Calculated properties

[HSE03] ZrTi3N4 (Cmmm): calculated band gap = 0.00 eV
[HSE06] Cs2LiSbI6 (#225): calculated band gap = 2.23 eV